{"formula": "amorphous InGaZnO4 generated with a cooling rate of 270 K/ps", "case": "In atom (bonded to 6 O at 2.09 to 2.59 Å), defect-free, melt-quenched sample 2", "xc": "LAK on r2SCAN geometries", "remark": "such values missed their lab check, which had only other elements; a learned potential made the glass; the sign means little, as η is near 1", "C_Q(¹¹⁵In) [MHz]": -237}
{"formula": "amorphous In-Ga-Zn oxide (In:Ga:Zn = 4:1:1)", "case": "In atom (bonded to 5 O; 3.68 Å from the defect) at interstitial H (charge -1; as H on metal; nearest metals Zn at 1.7 Å, In at 2.1 Å, Ga at 2.2 Å, In at 3.2 Å and In at 3.7 Å)", "xc": "DFT (r2SCAN)", "remark": "such values missed their lab check, which had only other elements; a learned potential made the glass; usually not the lowest form at this charge; includes a lasting rearrangement of the glass", "C_Q(¹¹⁵In) [MHz]": -145, "EFG tensor asymmetry": 0.84}
{"formula": "amorphous oxide with a metal composition of In:Ga:Zn = 1:1:4", "case": "In atom (with a share of the trapped electrons; neighbours O at 2.08, 2.12, 2.17 and 2.17 Å; nearest metal Ga at 2.77 Å; 2.55 Å from the defect) at an O vacancy holding one H (charge -1; as H on metal; the missing O was bonded to 1 In and 2 Zn; nearest metals Zn at 1.9 Å, Zn at 1.9 Å, In at 2.5 Å, Zn at 3.0 Å and Ga at 3.1 Å)", "xc": "LAK on r2SCAN geometries", "remark": "such values missed their lab check, which had only other elements; a learned potential made the glass; metals trap two of the electrons, and in HSE06 such forms are almost never as stable as charge +1; includes a lasting rearrangement of the glass", "C_Q(¹¹⁵In) [MHz]": 164, "EFG tensor asymmetry": 0.12}
{"formula": "amorphous In-Ga-Zn oxide (In:Ga:Zn = 3:1:1)", "case": "In atom (bonded to 6 O at 2.15 to 2.40 Å), defect-free, quenched sample 1", "xc": "LAK on r2SCAN geometries", "remark": "such values missed their lab check, which had only other elements; a learned potential made the glass", "C_Q(¹¹⁵In) [MHz]": 159}
{"formula": "amorphous oxide with a metal composition of In:Ga:Zn = 3:2:1", "case": "In atom (bonded to 6 O at 2.08 to 2.46 Å), defect-free, melt-quenched sample 1", "xc": "HSE06 on r2SCAN geometries", "remark": "such values missed their lab check, which had only other elements; a learned potential made the glass", "C_Q(¹¹⁵In) [MHz]": 272}
{"formula": "amorphous oxide with a metal composition of In:Ga:Zn = 2:1:3", "case": "In atom (bonded to 5 O; 3.55 Å from the defect) at an O vacancy (charge 0; the missing O was bonded to 1 In, 1 Ga and 2 Zn; nearest metals Zn at 1.7 Å, In at 1.7 Å, Ga at 2.0 Å, Zn at 2.4 Å and Zn at 3.5 Å)", "xc": "HSE06 on r2SCAN geometries", "remark": "such values missed their lab check, which had only other elements; a learned potential made the glass; it may ionize in a larger cell; includes a lasting rearrangement of the glass; the sign means little, as η is near 1", "C_Q(¹¹⁵In) [MHz]": 190}
{"formula": "amorphous In-Zn oxide (In:Zn = 5:1)", "case": "In atom (bonded to 5 O and 1 H; to 6 O without the defect; 2.28 Å from the defect) at an O vacancy holding two H (charge +2; as one H on metal and a hydroxyl; the missing O was bonded to 3 In; nearest metals In at 2.1 Å, In at 2.1 Å, In at 2.3 Å, In at 3.4 Å and In at 3.6 Å)", "xc": "DFT (r2SCAN)", "remark": "such values missed their lab check, which had only other elements; a learned potential made the glass; includes a lasting rearrangement of the glass; the sign means little, as η is near 1", "C_Q(¹¹⁵In) [MHz]": 156, "EFG tensor asymmetry": 0.94}
{"formula": "amorphous In-Ga-O with In:Ga = 3:1", "case": "In atom (bonded to 6 O; 3.07 Å from the defect) at an O vacancy (charge +2; the missing O was bonded to 4 In; nearest metals In at 2.4 Å, In at 2.5 Å, In at 2.6 Å, In at 3.1 Å and In at 3.2 Å)", "xc": "DFT (r2SCAN)", "remark": "such values missed their lab check, which had only other elements; a learned potential made the glass; includes a lasting rearrangement of the glass", "C_Q(¹¹⁵In) [MHz]": 322, "EFG tensor asymmetry": 0.49}
{"formula": "amorphous oxide with a metal composition of In:Ga:Zn = 3:1:2", "case": "In atom (bonded to 6 O; 3.69 Å from the defect) at an O vacancy holding two H (charge 0; as two H on metals; the missing O was bonded to 2 In, 1 Ga and 1 Zn; nearest metals In at 2.1 Å, In at 2.1 Å, Ga at 2.3 Å, Zn at 2.8 Å and Ga at 3.3 Å)", "xc": "DFT (r2SCAN)", "remark": "such values missed their lab check, which had only other elements; a learned potential made the glass; includes a lasting rearrangement of the glass; the sign means little, as η is near 1", "C_Q(¹¹⁵In) [MHz]": 374, "EFG tensor asymmetry": 0.91}
{"formula": "amorphous In-Ga-Zn oxide (In:Ga:Zn = 10:1:1)", "case": "In atom (bonded to 6 O at 2.10 to 2.32 Å) (the lower in coupling of 2 such), defect-free, quenched sample 2", "xc": "HSE06 on r2SCAN geometries", "remark": "such values missed their lab check, which had only other elements; a learned potential made the glass", "C_Q(¹¹⁵In) [MHz]": -173}
{"formula": "amorphous In-Zn-O with In:Zn = 2:1", "case": "In atom (bonded to 5 O; 3.61 Å from the defect) at interstitial H (charge +1; as a hydroxyl; nearest metals Zn at 2.7 Å, In at 2.7 Å, In at 2.9 Å, Zn at 3.0 Å and In at 3.2 Å)", "xc": "DFT (r2SCAN)", "remark": "such values missed their lab check, which had only other elements; a learned potential made the glass", "C_Q(¹¹⁵In) [MHz]": -161, "EFG tensor asymmetry": 0.37}
{"formula": "amorphous oxide with a metal composition of In:Ga:Zn = 2:1:1", "case": "In atom (bonded to 5 O; 2.58 Å from the defect) at an O vacancy holding two H (charge +2; as one H on metal and a hydroxyl; the missing O was bonded to 4 In; nearest metals In at 2.0 Å, In at 2.3 Å, In at 2.4 Å, In at 2.7 Å and In at 3.6 Å)", "xc": "LAK on r2SCAN geometries", "remark": "such values missed their lab check, which had only other elements; a learned potential made the glass", "C_Q(¹¹⁵In) [MHz]": 75}
{"formula": "amorphous oxide with a metal composition of In:Ga:Zn = 5:1:6", "case": "In atom (bonded to 6 O; 3.42 Å from the defect) at interstitial H (charge -1; as H on metal; nearest metals Zn at 1.7 Å, Zn at 1.8 Å, In at 2.6 Å, In at 2.9 Å and Ga at 3.0 Å)", "xc": "DFT (r2SCAN)", "remark": "such values missed their lab check, which had only other elements; a learned potential made the glass; usually not the lowest form at this charge", "C_Q(¹¹⁵In) [MHz]": 291, "EFG tensor asymmetry": 0.52}
{"formula": "amorphous oxide with a metal composition of In:Ga:Zn = 5:1:3", "case": "In atom (bonded to 5 O at 2.08 to 2.23 Å), defect-free, melt-quenched sample 1", "xc": "HSE06 on r2SCAN geometries", "remark": "such values missed their lab check, which had only other elements; a learned potential made the glass", "C_Q(¹¹⁵In) [MHz]": -166}
{"formula": "amorphous In2O3", "case": "In atom (bonded to 5 O at 2.07 to 2.30 Å), defect-free, melt-quenched sample 3", "xc": "DFT (r2SCAN)", "remark": "such values missed their lab check, which had only other elements; a learned potential made the glass; the sign means little, as η is near 1", "C_Q(¹¹⁵In) [MHz]": -230, "EFG tensor asymmetry": 0.94}
{"formula": "amorphous In-Ga-Zn oxide (In:Ga:Zn = 2:2:1)", "case": "In atom (bonded to 5 O; 3.44 Å from the defect) at interstitial H (charge -1; as H on metal; nearest metals In at 1.9 Å, In at 1.9 Å, Zn at 3.0 Å, Ga at 3.3 Å and In at 3.4 Å)", "xc": "DFT (r2SCAN)", "remark": "such values missed their lab check, which had only other elements; a learned potential made the glass; usually not the lowest form at this charge", "C_Q(¹¹⁵In) [MHz]": -132, "EFG tensor asymmetry": 0.46}
{"formula": "amorphous In-Ga-O with In:Ga = 1:1", "case": "In atom (bonded to 5 O; to 6 O without the defect; 2.54 Å from the defect) at an O vacancy holding one H (charge +1; as H on metal; the missing O was bonded to 3 In and 1 Ga; nearest metals Ga at 1.9 Å, In at 2.2 Å, In at 2.5 Å, In at 2.8 Å and In at 3.2 Å)", "xc": "LAK on r2SCAN geometries", "remark": "such values missed their lab check, which had only other elements; a learned potential made the glass", "C_Q(¹¹⁵In) [MHz]": -138}
{"formula": "amorphous oxide with a metal composition of In:Ga:Zn = 1:3:6", "case": "In atom (bonded to 4 O; to 5 O without the defect; 2.84 Å from the defect) at an O vacancy holding one H (charge +1; as H on metal; the missing O was bonded to 1 In, 1 Ga and 2 Zn; nearest metals Ga at 1.9 Å, Zn at 2.0 Å, Zn at 2.4 Å, In at 2.8 Å and Zn at 3.6 Å)", "xc": "LAK on r2SCAN geometries", "remark": "such values missed their lab check, which had only other elements; a learned potential made the glass", "C_Q(¹¹⁵In) [MHz]": 280}